First-principles data

- Ti4InAlN2 (space group P-6m2), -1.2% biaxial strain in the (11-20) plane: GGA-PBEsol electronic density of states near the Fermi level (within about 0.2 eV) 0.475 states/eV per atom, energy difference ΔE with respect to the unstrained lattice 4.331 meV atom⁻¹, mean in-plane stress (negative in compression) -4.219 GPa